Simulation summary

According to ωB97M-V/SMD//B3LYP-D4, aqueous hydrolysis of the Si–O bond in the Sn silicate model cluster Si(OH)₃-OSn(OH)₃ with the assistance of H₃PO₄ (3 further explicit waters, etchant at 1 mol/L, associative path) (remark: this method missed its lab check; the change with temperature is unreliable; the metal has fewer neighbors than in many solids, so may react far more easily than its film; the metal may hold too few waters; forms with a further bridge, which can be much lower, were left out) has a Gibbs energy barrier at 80 °C (largest rise from the reactants or any minimum reached first) of 70.2 kJ/mol, a log10 of the Eyring rate per bond in s⁻¹ (80 °C, 1 mol/L of etchant) of 2.5, a Gibbs energy barrier at 160 °C (largest rise from the reactants or any minimum reached first) of 72.9 kJ/mol and a log10 of the Eyring rate per bond in s⁻¹ (160 °C, 1 mol/L of etchant) of 4.2.
According to ωB97M-V/SMD//B3LYP-D4, the reaction of the OH⁻ anion with ZrF₃–OZr(OH)₃ (model compound for ZrO₂) that cleaves the Zr–O linkage in water (3 further explicit waters, etchant at 1 mol/L, hydrolysis) (remark: this method missed its lab check; the change with temperature is unreliable; the metal has fewer neighbors than in many solids, so may react far more easily than its film; the metal may hold too few waters; ωB97M-V's barriers on metals are below measured ones; forms with a further bridge, which can be much lower, were left out) has a Gibbs energy barrier at 80 °C (largest rise from the reactants or any minimum reached first) of 62.5 kJ/mol and a log10 of the Eyring rate per bond in s⁻¹ (80 °C, 1 mol/L of etchant) of 3.6.